At the HSE06 hybrid DFT level, Co on Zr's site in monoclinic ZrO2 [P21/c] (charge 0, spin 5/2, about C1 symmetry, nucleus: O with 1 Co at 2.06 Å and 3 Zr at 2.13 to 2.24 Å, 2.06 Å from the atom with the most spin) shows an isotropic part of the ¹⁷O hyperfine tensor of -10.7 MHz, an anisotropic part b of the ¹⁷O hyperfine interaction (A∥ = a_iso + 2b) of -2.93 MHz, a ¹⁷O quadrupolar coupling constant CQ of -1.91 MHz, an asymmetry parameter η of 0.47, a site spin magnetisation (Voronoi-cell integration) of 0.084 electrons and a PAW-sphere s spin population of the atom of 0.007 electrons.
According to HSE06-D3(BJ)//r2SCAN+rVV10, the reaction Si-H* + W(NtBu)2(NMe2)2 → Si-NMe2* + WH(NtBu)2(NMe2) (ligand's swap with surface hydrogen) on H-terminated Si(100)-(2×1) with one H per dimer atom (1.18 nm² cell) (remark: its k-points omit Γ, so the gap may be too wide) has a computed initial band gap Eg of the thin slab with its surface states of 2.12 eV, a slab HOMO energy vs. vacuum before reaction of -5.51 eV, a vacuum-aligned lowest empty level of the slab before the surface reaction of -3.39 eV, a computed thin-slab band gap including surface states at the transition state of 2.06 eV, a computed post-reaction bandgap of the thin slab with surface states included and any volatile product desorbed of 2.05 eV and an E_HOMO (slab, vs. vacuum, after reaction, any gas product removed) of -5.17 eV.
At the PBE0-D3(BJ)//ωB97X-D3(BJ) level, gaseous Mo(CH3CH(CH3)O)(N(CH3)2)3 shows a singlet–triplet gap (ET − ES) of 27.3 kJ mol⁻¹.
According to HSE06 on r2SCAN+rVV10 geometries, polar Pca2₁ Hf0.5Zr0.5O2 containing Ba on 3.12% of cation sites together with compensating O-site vacancies on 1.56% of O sites (clamped to the polar phase's (001) plane at +3% biaxial strain, in its own lowest orientation, one quasi-random Zr16Hf15BaO63 cell) (remark: not checked against measurements) has a computed electronic band gap (counting any defect levels) of 5.41 eV.
At the rev-vdW-DF2 level, the band of the rock of CH2 bonded to two C (mixed with the rock of CH2 bonded to C and N; the higher in wavenumber of 2 such; 2 modes per cell) at the reacting site after the step O-H* + SiMe3(NC4H8) → O-SiMe2(NC4H8)* + CH4 on amorphous SiO2 with 4.1 OH per nm² (1.5 nm² cell) (remark: not checked against measurements; one small patch, and a learned potential made the glass; the product may have lower forms) shows a per-cell infrared absorption intensity for light polarized normal to the surface of 5.6 km/mol.
At the LAK on r2SCAN geometries level, a Zn atom (bonded to 4 O; 2.70 Å from the defect) at interstitial H (charge -1; as H on metal; nearest metals Ga at 1.6 Å, Ga at 2.7 Å, Zn at 2.7 Å, Zn at 3.0 Å and Zn at 3.3 Å) in amorphous In-Ga-Zn oxide (In:Ga:Zn = 1:2:1) (remark: such values missed their lab check; a learned potential made the glass; usually not the lowest form at this charge) shows a ⁶⁷Zn C_Q of -11.2 MHz.
According to PBEsol ΔSCF on r2SCAN geometries, a V_Sn-Y_Sn pair in alpha-SnO (charge -1, atom: Sn with 3 O at 2.11 to 2.18 Å, 2.2 Å from the defect) (remark: such values missed their lab check, which had only other elements) has a binding-energy shift of the Sn 3d photoemission peak from its position in the defect-free material of -0.27 eV.
At the LAK ΔSCF on r2SCAN geometries level, an O atom (neighbours Ga at 1.87 Å (which has 4 O), Ga at 1.87 Å (4 O), Ga at 2.10 Å (4 O); 2.22 Å from the defect) at an O vacancy holding one H (charge -1; as H on metal; the missing O was bonded to 3 Ga; nearest metals Ga at 2.0 Å, Ga at 2.0 Å, Ga at 2.6 Å, Ga at 2.7 Å and Ga at 3.0 Å) in a-Ga2O3 (remark: not checked against measurements; a learned potential made the glass; metals trap two of the electrons; without the cell's charged background, about 0.2 eV higher per unit of positive charge) shows an EB(O 1s) − ⟨EB(O 1s, defect-free film)⟩ of -0.74 eV.
At the HSE06 (partly with r2SCAN force constants) + T-matrix and Boltzmann transport level, the point defect Cr_Al in AlAs (charge -1, 4 unpaired electrons, no free-carrier scattering, 1e20 defects/cm³) (remark: the same calculation in r2SCAN missed its lab check on dopants that give free carriers; leaves out scattering by the defect's spin or reorientation; from a small supercell, whose images affect the defect strongly; the force constants are rough) shows a mode-averaged phonon scattering rate at 0.5 THz due solely to defect-induced mass disorder of 0.0018 ns⁻¹, a mode-averaged phonon scattering rate at 1 THz due solely to defect-induced mass disorder of 0.034 ns⁻¹, a mode-averaged phonon scattering rate at 1.5 THz due solely to defect-induced mass disorder of 0.23 ns⁻¹, a mode-averaged phonon scattering rate at 2 THz due solely to defect-induced mass disorder of 1.3 ns⁻¹, a mode-averaged phonon scattering rate at 3 THz due solely to defect-induced mass disorder of 10 ns⁻¹ and a mode-averaged phonon scattering rate at 4 THz due solely to defect-induced mass disorder of 6.2 ns⁻¹.
At the r2SCAN meta-GGA level, Mg substituting for Co at the coincidence interface of Si-terminated CoSi2(111) with N-terminated WC-type TaN(0001) (one solute atom per 0.86 nm², matched at 7:12 surface cells, rotated by 10.9°, TaN strained by -2.2% and -2.2%) (remark: not checked against measurements; an idealized interface, with no sites tried inside the TaN; may depend strongly on the coverage; a lower structure may exist; the clean interface may be only metastable; the conductor would break within itself first; the fracture surfaces are metastable) shows a free-surface segregation energy from its most stable form, off the lattice sites beside an empty Co site, in bulk CoSi2 (negative if bound) (solute on the CoSi2 fracture surface) of -2.86 eV.
According to HSE06 hybrid DFT, a H_i-Ta_Hf pair in monoclinic HfO2 (in its lowest form at each charge) (remark: the pair may not be bound; not checked against measurements) has a lowest principal value of the force dipole tensor at defect charge q = +2, Fermi level at the top of the valence band (positive when it dilates the crystal) of -8.7 eV, a middle principal elastic dipole moment at charge +2, Fermi level at VBM (sign convention: positive expands the crystal) of -0.5 eV and a maximum eigenvalue of the elastic dipole tensor Pij for q = +2 and EF = E_VBM (positive = expansive) of 2.0 eV.
According to LDA on r2SCAN+rVV10 geometries, a free-standing (111) film of 6 cation layers cut from polar orthorhombic (Pca21) ZrO2 (polar axis c, with 1 × (OH⁻ added on the positive face and H⁺ added on the negative face), doped with 1 Ti for Zr per 46 Å² cell, dopants in the outermost cation layer at the polarization's positive face) (remark: not checked against measurements) has a dopant formation energy with rutile TiO2 as source and monoclinic ZrO2 as sink of 0.093 eV per Ti.
According to rev-vdW-DF2, CHCHCCHCH on Ir(100) has a net Bader charge of the adsorbate of -0.58 e, a work function change upon adsorption at one adsorbate per 1.19 nm² of -0.77 eV and a highest unscaled harmonic adsorbate frequency ω_max of 3022 1/cm.
At the r2SCAN meta-GGA level, ZnTe (F-43m) with Cl replacing 1.56% of the Te atoms (2.8×10²⁰ cm⁻³) (periodic array of neutral dopants, at the undoped r2SCAN+rVV10 lattice, no spin-orbit coupling) (remark: not checked against measurements) shows an Ec(L) − E_CBM in the undoped host of 0.355 eV and a dopant-induced change in the L-valley offset from the conduction band edge of 0.182 eV.
At the rev-vdW-DF2 level, AlHCl adsorbed on the Al-terminated Ni2Al3(10-11) surface (remark: this method missed its lab check) shows a formation energy relative to Al(s) and HCl(g) of -2.05 eV.
At the r2SCAN+rVV10 level, one NH3 molecule in GeS2 (amorphous) (at one cell's lowest site, centred 2.81 Å from the nearest atom of the undisturbed glass, closest contact N to Ge 2.00 Å, at rest) (remark: a learned potential made the glass; bonds of the glass change) shows a 7th highest harmonic frequency of the guest (host atoms fixed) of 800 1/cm, a 8th highest harmonic frequency of the guest (host atoms fixed) of 720 1/cm, a 9th highest harmonic frequency of the guest (host atoms fixed) of 440 1/cm, a 10th highest harmonic frequency of the guest (host atoms fixed) of 290 1/cm, a 11th highest harmonic frequency of the guest (host atoms fixed) of 180 1/cm and a 12th highest harmonic frequency of the guest (host atoms fixed) of 160 1/cm.
At the HSE06 on r2SCAN geometries level, a Zn atom (bonded to 4 O; to 3 O without the defect; 2.88 Å from the defect) at an O vacancy holding one H (charge -1; as H on metal; the missing O was bonded to 1 In and 3 Zn; nearest metals Zn at 1.7 Å, Zn at 1.9 Å, In at 2.1 Å, Zn at 2.6 Å and Zn at 2.9 Å) in amorphous oxide of In and Zn in the atomic ratio 1:5 (remark: such values missed their lab check; a learned potential made the glass; it may ionize in a larger cell; metals trap two of the electrons, and in HSE06 such forms are almost never as stable as charge +1) shows a ⁶⁷Zn C_Q of 14.8 MHz.
According to transition-state theory on r2SCAN+rVV10, one H2 molecule in Y2Si2O7 (amorphous) (at one cell's bottleneck, in a ring of 3 Y and 3 O atoms, centred 1.86 Å from the nearest atom of the undisturbed glass, closest contact H to O 1.86 Å) (remark: not checked against measurements; a learned potential made the glass; bonds of the glass change; a lower path may be missing; uncertain by an order of magnitude or more; a real film may be far more permeable) has a log₁₀[P/(mol m⁻¹ s⁻¹ Pa⁻¹)] (that cell, dilute gas, 25 °C) of -40.5, a log₁₀[P/(mol m⁻¹ s⁻¹ Pa⁻¹)] (that cell, dilute gas, 200 °C) of -30.7, a log₁₀[P/(mol m⁻¹ s⁻¹ Pa⁻¹)] (that cell, dilute gas, 400 °C) of -25.7 and a log₁₀[P/(mol m⁻¹ s⁻¹ Pa⁻¹)] (that cell, dilute gas, 900 °C) of -20.6.
According to rev-vdW-DF2, ZrS2 [P-3m1] (1T polytype, in tension along [0001], other stresses relaxed) has a true axial stress σt under 1% tensile strain of 0.35 GPa, a true axial stress σt under 2.5% tensile strain of 0.77 GPa, a true axial stress σt under 5% tensile strain of 1.25 GPa, a true axial stress σt under 7.5% tensile strain of 1.50 GPa, a true axial stress σt under 8.8% tensile strain of 1.57 GPa and a true axial stress σt under 10% tensile strain of 1.62 GPa.
At the HISS level, the Si dangling bond with one back bond each to Ge, O and Si near the SiO2/Si0.5Ge0.5(001) interface (Si0.5Ge0.5 strained to Si) (0.7 Å into the Si0.5Ge0.5 from interface 2, total charge 0, reaction: Si-H + H′2 → Si-H′ + HH′) (remark: one path at one site in one model; the same calculation in HSE06 missed its lab check) shows an ETS − [E(neutral passivated site) + E(H2, gas)] of 2.44 eV.
At the DFT (PBEsol) level, the Si vacancy on Si/Ti-terminated C54 TiSi2(100) (ideal cut, with a the shortest axis and c the longest) (remark: not checked against measurements; its lowest form is Si vacancy plus Si on Ti's site plus Ti on Si's site; may depend on the cell's size; may not be converged with the cell's size; this ideal face wouldn't be stable in equilibrium) shows a ΔEf^eff vs. stoichiometric bulk at 300 °C of -0.28 eV.
According to r2SCAN meta-GGA, a Ga atom (bonded to 4 O; 3.92 Å from the defect) at an O vacancy holding two H (charge +2; as one H on metal and a hydroxyl; the missing O was bonded to 1 In and 2 Ga; nearest metals Ga at 1.8 Å, Ga at 1.9 Å, In at 2.3 Å, Ga at 3.1 Å and Ga at 3.3 Å) in amorphous oxide of In and Ga in the atomic ratio 1:5 (remark: not checked against measurements; a learned potential made the glass; without the cell's charged background, about 0.2 eV higher per unit of positive charge; with the core hole its sign may differ) has an initial-state ΔBE(Ga 1s) vs. the Ga mean in the defect-free film of 0.04 eV and an initial-state Ga 1s core-level binding energy shift relative to the same atom in the defect-free structure of 0.06 eV.
According to PBE0-D3(BJ)/SMD//B3LYP-D4 with no outer waters, the aqueous conversion of [Mn(C2O4)(OH)(H2O)3]⁻ (octahedral, sextet, ligand bound by 2 carboxyl O) to [Mn(C2O4)(OH)(H2O)2]⁻ (trigonal bipyramidal, sextet, ligand bound by 2 carboxyl O) (balanced by liquid water; ligand, in any protonation state: oxalate) (remark: not checked against measurements) has a standard Gibbs energy change at 25 °C of -6.4 kJ mol⁻¹.
At the HSE06 hybrid DFT level, a N_O-Hf_Ge pair in quartz-type GeO2 (charge +1, spin 1, about C1 symmetry, nucleus: O with 1 Ge at 1.73 Å and 1 Hf at 1.92 Å, 2.82 Å from the atom with the most spin) shows a local p-channel spin population (PAW-sphere projection) of 0.020 electrons.